DFT results

DFT-HSE06 run on Si dangling bond with three O neighbors and an added H atom near the polar 4H-SiC/SiO2 interface, 4.6 Å into the amorphous SiO2 from interface 1, the Si face, (0001), of 4H-SiC against SiO2 (remark: one site in one model; a lower structure may be missing; this method missed its lab check) finished: binding energy (positive if bound) relative to interstitial H 4.1 Å into the amorphous SiO2 (Fermi level at the VBM of 4H-SiC) = -0.59 eV, binding energy (positive if bound) relative to interstitial H 4.1 Å into the amorphous SiO2 (Fermi level at mid-gap of 4H-SiC) = 2.54 eV, binding energy (positive if bound) relative to interstitial H 4.1 Å into the amorphous SiO2 (Fermi level at the CBM of 4H-SiC) = 3.07 eV